Formula & Symmetry & Case & Theory & Remark & Result \\
\hline
electron-induced loss of a singly charged bromine cation from gas-phase TeBr$_4$ leaving neutral TeBr$_3$ and 2 free electrons & - & - & ωB97M-V//ωB97X-D3(BJ) & not checked against measurements & thermochemical threshold energy at 0 K 13.42 eV \\
dissociation of TiFCl$_3$⁻ into TiFCl$_2$⁻ and Cl in the gas phase & - & - & ωB97M-V//ωB97X-D3(BJ) & not checked against measurements; unsure, as CCSD(T) disagrees & dissociation energy at 0 K 4.74 eV \\
zircon-type O$_4$SiZr & - & indium-for-zirconium substitution & r2SCAN with HSE06 band edges + a polaron self-interaction correction & such peaks were too low in GaN; this method missed its lab check on levels & emission peak if radiative (electron capture at charge 0) 4.31 eV \\
a-InGaZnO$_4$ at a low density of 4.75 g/cm³ & - & Zn atom (bonded to 3 O; 3.98 Å from the defect) at an O vacancy (charge +2; the missing O was bonded to 1 In, 1 Ga and 1 Zn; nearest metals In at 2.3 Å, Zn at 2.4 Å, Ga at 2.7 Å, Zn at 2.9 Å and Zn at 3.5 Å) & LAK on r2SCAN geometries & such values missed their lab check; a learned potential made the glass; includes a lasting rearrangement of the glass & quadrupole coupling C_Q of ⁶⁷Zn 57.2 MHz \\
SiHF3 adsorbed on Si-terminated IrSi(011) (axes b < a < c) & - & - & r2SCAN+rVV10//rev-vdW-DF2 & the same calculation in rev-vdW-DF2 missed its lab check on binding energies & harmonic free energy of adsorption at 10 Pa (200 °C) 0.77 eV; harmonic free energy of adsorption at 10 Pa (300 °C) 0.98 eV; harmonic free energy of adsorption at 10 Pa (400 °C) 1.19 eV \\
bixbyite In2O3 & Ia-3 & C on O's site next to Mo on In's site, charge +1, C1 symmetry & r2SCAN meta-GGA & - & bond length C-Mo (at the defect) 1.778 Å; net spin moment 0 μB \\
P2/C54-TiSi$_2$(111) (Si-terminated) & - & - & rev-vdW-DF2 & this method missed its lab check; some starts fell apart, so it may be short-lived & formation energy (against PH3(g) and H2(g)) -1.50 eV \\
reaction Ru(tmm)(CO)* → Ru(CO)* + tmm* on Al-terminated RuAl(100) & - & tmm: trimethylenemethane & r2SCAN+rVV10//rev-vdW-DF2 & the same calculation in rev-vdW-DF2 missed its lab check; DFT didn't follow the whole path; an earlier saddle may be higher & activation barrier from the adsorbed reactant 1.18 eV \\
wurtzite ZnO & - & stress-free, lowest unconstrained path found for polarization reversal in 48 formula units & r2SCAN+rVV10 & not checked against measurements & switching barrier 66.9 meV per formula unit \\
oxygen vacancy in TaN(001)/a-HfO$_2$/TaN(001) stack with 4.8 extra O atoms per nm² & - & in amorphous HfO$_2$, 3.8 Å from the outermost electrode layer at interface 2, site with 3 Hf nearest neighbours, areal density 8.0×10¹³ cm⁻² & LAK & one site in one model; includes a wider rearrangement of the stack; only its sign was checked against measurements & shift of the electron barrier (positive if the effective work function rises) -0.23 eV \\
S substituting for Co at the coincidence interface of CoAl(110) with Si-terminated 3C-SiC(111) & - & one solute atom per 0.90 nm², matched at 8:11 surface cells, rotated by 12.4°, SiC strained by 3.1% and -3.3% & r2SCAN meta-GGA & not checked against measurements; an idealized interface, with no sites tried inside the SiC; the host has moments that may be an artifact; the interface was relaxed in a higher electronic state & free-surface segregation energy from a substitutional site in bulk CoAl (negative if bound) (solute on the CoAl fracture surface) -4.55 eV \\
CH$_2$CO/Pt(111) & - & - & detailed balance with unit sticking on RPBE//rev-vdW-DF2 & the same calculation in rev-vdW-DF2 missed its lab check on binding energies & log10 of the desorption rate constant in s⁻¹ (200 °C) 6.6; log10 of the desorption rate constant in s⁻¹ (300 °C) 8.4; log10 of the desorption rate constant in s⁻¹ (400 °C) 9.7 \\
FeB-type YPt & Pnma & r2SCAN structure, axes b < c < a & LAK & - & ballistic conductance per area (across the (001) plane) 0.363 ×10¹⁵ S/m²; ballistic conductance per area (across the (100) plane) 0.489 ×10¹⁵ S/m²; ballistic conductance per area (across the (010) plane) 0.517 ×10¹⁵ S/m²; ballistic conductance per area (across the (110) plane) 0.508 ×10¹⁵ S/m²; ballistic conductance per area (across the (101) plane) 0.416 ×10¹⁵ S/m²; ballistic conductance per area (across the (011) plane) 0.448 ×10¹⁵ S/m² \\
reaction Mo(N(CH3)2)4* → Mo(N(CH3)2)3* + N(CH3)2* on Mo(110) precovered with 4.6 NH per nm² & - & slab area 1.75 × 10⁻¹⁴ cm² per cell & harmonic transition-state theory on optB88-vdW//rev-vdW-DF2 & the same calculation in rev-vdW-DF2 missed its lab check on clean surfaces' barriers; may be too fast, as any rise to the separated fragments isn't counted & log10 of the forward rate constant in s⁻¹ (200 °C) 12.4; log10 of the forward rate constant in s⁻¹ (300 °C) 12.4; log10 of the forward rate constant in s⁻¹ (400 °C) 12.4; log10 of the reaction probability per collision from the gas (300 °C, if the layer doesn't block it) 0.0 \\
TiN(001)/a-HfO$_2$/TiN(001) MIM structure & - & O atom (bonded to 2 Hf at 2.00 Å and 1 Ti at 2.04 Å; 2.9 Å from the defect's centre; 2.0 Å into the amorphous HfO2 from the electrode's outer plane) at O on N's site (in the electrode's outer plane) in a stack & LAK ΔSCF on r2SCAN geometries & atoms' shifts narrowly missed their lab check; one small model of the interface; the stack has a lower, rebuilt form & core-level O 1s binding-energy shift (relative to the same atom without the defect) 0.09 eV \\
amorphous Ga-Zn oxide (Ga:Zn = 1:1) & - & O atom (bonded to 1 Ga and 2 Zn; 3.05 Å from the defect) at an O vacancy holding one H (charge -1; as H on metal; the missing O was bonded to 2 Ga and 2 Zn; nearest metals Ga at 1.3 Å, Zn at 1.8 Å, Zn at 2.1 Å, Zn at 3.2 Å and Zn at 3.4 Å) & HSE06 on r2SCAN geometries & such values missed their lab check; a learned potential made the glass; metals trap two of the electrons, and in HSE06 such forms are almost never as stable as charge +1 & quadrupole coupling C_Q of ¹⁷O 4.88 MHz \\
reactant complex of the gas-phase abstraction MoH2Cp2 + NH2 → MoHCp2 + NH3 & - & doublet state & PW6B95-D3(BJ)//ωB97X-D3(BJ) & not checked against measurements & enthalpy at 298 K relative to the separated reactants -14.5 kJ/mol \\
Cu at the (11$\bar{2}$1)[1$\bar{1}$00] symmetric tilt grain boundary of hcp Ru & - & ground-state solute position, one solute per 0.84 nm² of boundary & r2SCAN meta-GGA & - & shortest Cu-Ru distance from the solute 2.52 Å; Bader charge of the Cu solute 0.06 e; Voronoi volume of the Cu solute 13.7 Å³ \\
Ge(100)-(2×1), with one Cl on each dimer atom & - & etch step (*Ge)2GeCl2 → the surface without it + GeCl2(g) (GeCl2 leaving; once the site has reacted with 1 Cl2), 1.28 nm² cell & transition-state theory on r2SCAN+rVV10 & this method missed its lab check on barriers; a lower path may exist; includes the strain of a crowded layer; the products lie above the transition state & log10 of the rate constant of crossing the barrier in s⁻¹ (25 °C) 0.4; log10 of the rate constant of crossing the barrier in s⁻¹ (250 °C) 6.1; log10 of the rate constant of crossing the barrier in s⁻¹ (600 °C) 9.2 \\
pristine (0001) face of the α polymorph of Al$_2$O$_3$ & - & ordered monolayer of the carboxylic acid C3H6O2 (R-COOH → RCOO* + H*, R = ethyl, H* on a surface anion), coverage 2.56 molecules nm⁻², 1 per surface cell & optB88-vdW on rev-vdW-DF2 geometries & this kind of calculation missed its lab check; such changes were mostly too negative & change in work function on coating (the step in the vacuum level, with no band bending) -0.48 eV \\
amorphous oxide with a metal composition of In:Ga:Zn = 1:1:2 & - & O atom (neighbours Ga at 1.95 Å (which has 4 O), In at 2.08 Å (6 O), In at 2.12 Å (5 O), Zn at 2.43 Å (4 O); 2.47 Å from the defect) at interstitial H (charge -1; as H on metal; nearest metals Zn at 1.7 Å, Ga at 1.7 Å, Zn at 2.9 Å, Zn at 3.0 Å and In at 3.3 Å) & LAK ΔSCF on r2SCAN geometries & not checked against measurements; a learned potential made the glass; usually not the lowest form at this charge; includes a lasting rearrangement of the glass; without the cell's charged background, about 0.2 eV higher per unit of positive charge & core-level O 1s binding-energy shift (relative to its element's mean in the defect-free film) -0.47 eV \\
amorphous Ga-Zn-O with Ga:Zn = 1:5 & - & Zn atom (with a share of the trapped electrons; neighbours O at 1.95 and 1.96 Å; H at 2.00 Å; nearest metal Zn at 2.46 Å; 1.44 Å from the defect) at an O vacancy holding one H (charge -1; as H on metal; the missing O was bonded to 4 Zn; nearest metals Zn at 1.4 Å, Zn at 1.6 Å, Zn at 1.8 Å, Zn at 2.2 Å and Zn at 3.6 Å) & LAK on r2SCAN geometries & such values missed their lab check; a learned potential made the glass; metals trap two of the electrons, and in HSE06 such forms are almost never as stable as charge +1 & quadrupole coupling C_Q of ⁶⁷Zn 30.6 MHz; field-gradient asymmetry η 0.59 \\
LuHCl & R-3m & r2SCAN structure & LAK + Boltzmann transport with a constant relaxation time & the same calculation in r2SCAN missed its lab check on Hall coefficients for a constant mean free path; without dispersion, so weakly bound layers or chains may lie too far apart; a component's sign depends on the scattering that is assumed; so anisotropic that a polycrystal's value can lie far from the mean & ordinary weak-field Hall coefficient at 295 K (negative if electron-like) (field along a) -40.9 ×10⁻¹⁰ m³/C; ordinary weak-field Hall coefficient at 295 K (negative if electron-like) (field along c) 64.2 ×10⁻¹⁰ m³/C; ordinary weak-field Hall coefficient at 295 K (negative if electron-like) (averaged over directions) -5.84 ×10⁻¹⁰ m³/C \\
HfCl$_4$ on GaN(10$\bar{1}$0) with every top Ga capped by one OH and every top N capped by one H & - & coverage 1.01 × 10¹⁴ cm⁻², molecular state & HSE06-D3//r2SCAN+rVV10 & not checked against measurements & adsorption energy (negative if bound) -2.66 eV \\